When the NbC(100) (Fm-3m)/Al(100) (Fm-3m) interface is calculated with r2SCAN+rVV10, the work per unit area to separate the interface into two free surfaces is 1.63 J/m², the shortest interfacial contact distance is 2.23 Å and the work function difference (film minus the substrate) is -0.644 eV.
We ran r2SCAN+rVV10 on the Sr3V2O8(0001) (R-3m)/SnO2(101) (P4_2/mnm) interface and found that its work per unit area to separate the interface into two free surfaces is 1.21 J/m², its shortest interfacial contact distance is 2.08 Å and its interface dipole potential is -4.33 eV.
We ran r2SCAN+rVV10 on the ZnTe(110) (F-43m)/Ba2CaWO6(112) (I4/m) interface and found that its work per unit area to separate the interface into two free surfaces is 0.774 J/m², its shortest interfacial contact distance is 1.90 Å and its interface dipole potential is 0.891 eV.
We ran r2SCAN+rVV10 on the NdSe(100) (Fm-3m)/Sb(01-15) (R-3m) interface and found that its work per unit area to separate the interface into two free surfaces is 0.803 J/m², its shortest interfacial contact distance is 3.10 Å and its work function difference (film minus the substrate) is -1.64 eV.
We ran r2SCAN+rVV10 on the TiAl(101) (P4/mmm)/CaZnF4(112) (I4_1/a) interface (remark: this method failed a lab check: work of separation) and found that its work per unit area to separate the interface into two free surfaces is 1.31 J/m².
When the CaZrO3(001) (Pnma)/MnF2(100) (P4_2/mnm) interface is calculated with r2SCAN+rVV10, the work per unit area to separate the interface into two free surfaces is 1.55 J/m², the shortest interfacial contact distance is 1.95 Å and the interface dipole potential is -1.15 eV.
When the SnSe(010) (Cmcm)/Cu2CdSiTe4(001) (I-42m) interface is calculated with r2SCAN+rVV10, the work per unit area to separate the interface into two free surfaces is 0.478 J/m², the shortest interfacial contact distance is 2.61 Å and the interface dipole potential is -0.277 eV.
We ran r2SCAN+rVV10 on the KLuS2(10-14) (R-3m)/Si(110) (Fd-3m) interface and found that its work per unit area to separate the interface into two free surfaces is 0.811 J/m², its shortest interfacial contact distance is 2.27 Å and its interface dipole potential is -1.93 eV.
We ran r2SCAN+rVV10 on the AgAlSe2(103) (I-42d)/AgInSe2(103) (I-42d) interface and found that its work per unit area to separate the interface into two free surfaces is 1.31 J/m², its shortest interfacial contact distance is 2.39 Å and its interface dipole potential is 0.507 eV.
We ran r2SCAN+rVV10 on I-42d CdGeAs2(100) on P63mc AlN(0001)B, fit 2 and found that its work per unit area to separate the interface into two free surfaces is 1.64 J/m², its shortest interfacial contact distance is 1.92 Å and its interface dipole potential is 1.06 eV.
When I4/mcm Zr2Si(101) on Fm-3m La(111) is calculated with r2SCAN+rVV10, the work per unit area to separate the interface into two free surfaces is 2.56 J/m², the shortest interfacial contact distance is 3.01 Å and the work function difference (film minus the substrate) is -0.0534 eV.
We ran r2SCAN+rVV10 on the Ag(111) (Fm-3m)/Ti2GaC(0001) (P6_3/mmc) interface and found that its work per unit area to separate the interface into two free surfaces is 3.28 J/m², its shortest interfacial contact distance is 2.61 Å and its work function difference (film minus the substrate) is -0.393 eV.
We ran r2SCAN+rVV10 on F-43m ScPtSb(110) on P-43m Cu3TaSe4(110) and found that its work per unit area to separate the interface into two free surfaces is 1.14 J/m², its shortest interfacial contact distance is 2.54 Å and its interface dipole potential is -1.17 eV.
We ran r2SCAN+rVV10 on the InGaSb2(100) (P-4m2) [zincblende (110)]/CuGaS2(110) (I-42d) interface and found that its work per unit area to separate the interface into two free surfaces is 0.568 J/m², its shortest interfacial contact distance is 2.57 Å and its interface dipole potential is -0.671 eV.
We ran r2SCAN+rVV10 on the C(0001) (P6_3/mmc)/HfGe2(010) (Cmcm) interface, coincidence cell 3 and found that its work per unit area to separate the interface into two free surfaces is 0.477 J/m², its shortest interfacial contact distance is 2.67 Å and its work function difference (film minus the substrate) is 0.248 eV.
We ran r2SCAN+rVV10 on the ZnGa2O4(100) (Fd-3m)/HfO2(001) (P4_2/nmc) interface and found that its work per unit area to separate the interface into two free surfaces is 2.50 J/m², its shortest interfacial contact distance is 1.90 Å and its interface dipole potential is 0.606 eV.
We ran r2SCAN+rVV10 on the MoSi2(101) (I4/mmm)/Bi4Si3O12(110) (I-43d) interface, coincidence cell 2 (remark: this method failed a lab check: work of separation) and found that its work per unit area to separate the interface into two free surfaces is 1.31 J/m².
We ran r2SCAN+rVV10 on P63/mmc Ho(0001) on P-4m2 CdZnTe2(112) [zincblende (110)] (remark: this method failed a lab check: work of separation) and found that its work per unit area to separate the interface into two free surfaces is 1.90 J/m².
We ran r2SCAN+rVV10 on the Cu2MgSiS4(010) (Pmn2_1)/Zr3GeO8(103) (I-42m) interface and found that its work per unit area to separate the interface into two free surfaces is 0.654 J/m², its shortest interfacial contact distance is 1.98 Å and its interface dipole potential is 1.05 eV.
When the ThRh3(110) (Pm-3m)/CsCl(110) (Pm-3m) interface is calculated with r2SCAN+rVV10 (remark: this method failed a lab check: work of separation), the work per unit area to separate the interface into two free surfaces is 0.903 J/m².
When the ZnSe(110) (F-43m)/Sb2AsS2(20-1) (C2/m) interface is calculated with r2SCAN+rVV10, the work per unit area to separate the interface into two free surfaces is 0.281 J/m², the shortest interfacial contact distance is 3.30 Å and the interface dipole potential is -0.187 eV.
When the LuPd(110) (Pm-3m)/LaYO3(100) (Pnma) interface is calculated with r2SCAN+rVV10 (remark: this method failed a lab check: work of separation), the work per unit area to separate the interface into two free surfaces is 1.89 J/m².
We ran r2SCAN+rVV10 on the CaSnO3(001) (Pnma)/TiCoSb(110) (F-43m) interface and found that its work per unit area to separate the interface into two free surfaces is 2.85 J/m², its shortest interfacial contact distance is 1.79 Å and its interface dipole potential is -0.510 eV.
We ran r2SCAN+rVV10 on the ZrS3(001) (P2_1/m)/GaAs(110) (F-43m) interface and found that its work per unit area to separate the interface into two free surfaces is 0.264 J/m², its shortest interfacial contact distance is 3.38 Å and its interface dipole potential is 0.0376 eV.